First-principles data

[DFT-HSE06] 4H-SiC (P63mc), O on C's site next to P on Si's site, in its lowest form at each charge (remark: the pair may not be bound; not checked against measurements): minimum eigenvalue of the elastic dipole tensor P(q = +3), electron chemical potential at the VBM (positive for a defect that expands the host) = -15.0 eV, intermediate principal value of the elastic dipole tensor (positive = expansive) for charge state +3, Fermi level at the VBM = -0.8 eV, P_max(q = +3, EF = E_VBM), largest eigenvalue of the elastic dipole tensor (positive = expansion) = 10.0 eV
[DD-r²SCAN] β-Si3N4, Si-O pair (Si_N–O_i), ground-state configuration in each charge state (remark: not checked against measurements): minimum eigenvalue of the elastic dipole tensor P(q = -1), electron chemical potential at the VBM (positive for a defect that expands the host) = 21.2 eV, intermediate principal value of the elastic dipole tensor (positive = expansive) for charge state -1, Fermi level at the VBM = 24.4 eV, P_max(q = -1, EF = E_VBM), largest eigenvalue of the elastic dipole tensor (positive = expansion) = 36.1 eV
[DFT-r2SCAN] wurtzite GaN (P63mc), Sc on Ga's site, in its lowest form at each charge (remark: not checked against measurements): P_min (q = 0), lowest principal value of the elastic dipole tensor Pij (P > 0 for expansion) = 5.1 eV, intermediate principal elastic dipole component, charge 0 (sign convention: positive = expansive) = 7.8 eV, maximum eigenvalue of the elastic dipole tensor Pij for q = 0 (positive = expansive) = 7.8 eV
[DFT-HSE06] c-Si, As-vacancy pair (As_Si–V_Si), ground-state configuration in each charge state: minimum eigenvalue of the elastic dipole tensor P(q = +1), electron chemical potential at the VBM (positive for a defect that expands the host) = -17.9 eV, intermediate principal value of the elastic dipole tensor (positive = expansive) for charge state +1, Fermi level at the VBM = -7.2 eV, P_max(q = +1, EF = E_VBM), largest eigenvalue of the elastic dipole tensor (positive = expansion) = 3.8 eV
[DD-r²SCAN] hexagonal La2O3 (P-3m1), N-H pair (N_O–H_i), ground-state configuration in each charge state (remark: the pair may not be bound; not checked against measurements): minimum eigenvalue of the elastic dipole tensor P(q = -2), electron chemical potential at the VBM (positive for a defect that expands the host) = 4.0 eV, intermediate principal value of the elastic dipole tensor (positive = expansive) for charge state -2, Fermi level at the VBM = 9.0 eV, P_max(q = -2, EF = E_VBM), largest eigenvalue of the elastic dipole tensor (positive = expansion) = 9.0 eV
[DFT-r2SCAN] monoclinic HfO2 (P21/c), interstitial H next to interstitial H, in its lowest form at each charge (remark: the pair may not be bound; not checked against measurements): minimum eigenvalue of the elastic dipole tensor P(q = +2), electron chemical potential at the VBM (positive for a defect that expands the host) = -3.9 eV, intermediate principal value of the elastic dipole tensor (positive = expansive) for charge state +2, Fermi level at the VBM = 1.5 eV, P_max(q = +2, EF = E_VBM), largest eigenvalue of the elastic dipole tensor (positive = expansion) = 11.5 eV
[DFT-HSE06] cubic diamond (C), B-N pair (B_C–N_C), ground-state configuration in each charge state: minimum eigenvalue of the elastic dipole tensor P(q = -1), electron chemical potential at the VBM (positive for a defect that expands the host) = 1.5 eV, intermediate principal value of the elastic dipole tensor (positive = expansive) for charge state -1, Fermi level at the VBM = 1.6 eV, P_max(q = -1, EF = E_VBM), largest eigenvalue of the elastic dipole tensor (positive = expansion) = 24.2 eV
[DD-r²SCAN] InGaZnO4 (P2/m), W on In's site, with its cations ordered, in its lowest form at each charge (remark: the supercell may bias an open shell's anisotropy; not checked against measurements): minimum eigenvalue of the elastic dipole tensor P(q = +1), electron chemical potential at the VBM (positive for a defect that expands the host) = -5.6 eV, intermediate principal value of the elastic dipole tensor (positive = expansive) for charge state +1, Fermi level at the VBM = -1.3 eV, P_max(q = +1, EF = E_VBM), largest eigenvalue of the elastic dipole tensor (positive = expansion) = 2.3 eV
[HSEsol] sapphire (Al2O3), C-C pair (C_Al–C_Al), ground-state configuration in each charge state (remark: the supercell may bias an open shell's anisotropy; not checked against measurements): minimum eigenvalue of the elastic dipole tensor P(q = +4), electron chemical potential at the VBM (positive for a defect that expands the host) = -9.0 eV, intermediate principal value of the elastic dipole tensor (positive = expansive) for charge state +4, Fermi level at the VBM = -4.9 eV, P_max(q = +4, EF = E_VBM), largest eigenvalue of the elastic dipole tensor (positive = expansion) = 46.8 eV
[DFT-HSE06] baddeleyite (ZrO2), Cl-vacancy pair (Cl_O–V_O), ground-state configuration in each charge state (remark: not checked against measurements): minimum eigenvalue of the elastic dipole tensor P(q = +1), electron chemical potential at the VBM (positive for a defect that expands the host) = 0.6 eV, intermediate principal value of the elastic dipole tensor (positive = expansive) for charge state +1, Fermi level at the VBM = 14.2 eV, P_max(q = +1, EF = E_VBM), largest eigenvalue of the elastic dipole tensor (positive = expansion) = 17.2 eV
[DFT-HSE06] quartz (SiO2) (P3_221), Nb-on-Si substitution (Nb_Si), ground-state configuration in each charge state (remark: the supercell may bias an open shell's anisotropy; not checked against measurements): P_min (q = 0), lowest principal value of the elastic dipole tensor Pij (P > 0 for expansion) = 1.0 eV, intermediate principal elastic dipole component, charge 0 (sign convention: positive = expansive) = 2.3 eV, maximum eigenvalue of the elastic dipole tensor Pij for q = 0 (positive = expansive) = 7.7 eV
[DFT-r2SCAN] β-Ga2O3 (C2/m), Cl on O's site next to N on O's site, in its lowest form at each charge (remark: not checked against measurements): P_min (q = 0), lowest principal value of the elastic dipole tensor Pij (P > 0 for expansion) = 13.1 eV, intermediate principal elastic dipole component, charge 0 (sign convention: positive = expansive) = 13.5 eV, maximum eigenvalue of the elastic dipole tensor Pij for q = 0 (positive = expansive) = 16.7 eV
[DFT-HSE06] ordered Hf0.5Zr0.5O2 (Pc), Al-H pair (Al_Zr–H_i), alloy with ordered site occupancies, energetically preferred defect structure taken separately for each charge (remark: not checked against measurements): P_min (q = 0), lowest principal value of the elastic dipole tensor Pij (P > 0 for expansion) = -9.9 eV, intermediate principal elastic dipole component, charge 0 (sign convention: positive = expansive) = -3.2 eV, maximum eigenvalue of the elastic dipole tensor Pij for q = 0 (positive = expansive) = 7.6 eV
[DFT-HSE06] bixbyite In2O3 (Ia-3), Mg-on-In substitution (Mg_In), ground-state configuration in each charge state (remark: not checked against measurements): minimum eigenvalue of the elastic dipole tensor P(q = -1), electron chemical potential at the VBM (positive for a defect that expands the host) = -4.2 eV, intermediate principal value of the elastic dipole tensor (positive = expansive) for charge state -1, Fermi level at the VBM = -4.2 eV, P_max(q = -1, EF = E_VBM), largest eigenvalue of the elastic dipole tensor (positive = expansion) = -3.6 eV
[DFT-r2SCAN] wurtzite AlN (P6_3mc), Li-H pair (Li_Al–H_i), ground-state configuration in each charge state (remark: the spin is unsure; not checked against measurements): minimum eigenvalue of the elastic dipole tensor P(q = +1), electron chemical potential at the VBM (positive for a defect that expands the host) = 4.0 eV, intermediate principal value of the elastic dipole tensor (positive = expansive) for charge state +1, Fermi level at the VBM = 4.9 eV, P_max(q = +1, EF = E_VBM), largest eigenvalue of the elastic dipole tensor (positive = expansion) = 15.6 eV
[DFT-HSE06] MgO (Fm-3m), Na on Mg's site next to a vacancy of O, in its lowest form at each charge (remark: not checked against measurements): minimum eigenvalue of the elastic dipole tensor P(q = -1), electron chemical potential at the VBM (positive for a defect that expands the host) = 6.4 eV, intermediate principal value of the elastic dipole tensor (positive = expansive) for charge state -1, Fermi level at the VBM = 8.8 eV, P_max(q = -1, EF = E_VBM), largest eigenvalue of the elastic dipole tensor (positive = expansion) = 8.8 eV
[DFT-r2SCAN] fcc Ir, Ru-vacancy pair (Ru_Ir–V_Ir), in the energetically most favorable arrangement on its migration route (remark: a rival form or path lies close; the same calculation in PBEsol missed its lab check): lowest eigenvalue of the elastic dipole tensor (positive for lattice expansion) = -14.5 eV, middle principal value of the elastic dipole tensor Pij (positive = expands the crystal) = -14.5 eV, largest principal value of the elastic dipole tensor (positive for lattice expansion) = -14.4 eV